With DFT-PBEsol, we obtain for Ta3W2Mo (space group P3m1) (remark: without LO-TO splitting) a top zone-centre optical mode of 232 cm⁻¹.
Calculations on Nb5Ni (space group Cmmm) ((001)-plane biaxial strain: -2%) with DFT-HSE06 yield a calculated electronic band gap of 0.00 eV.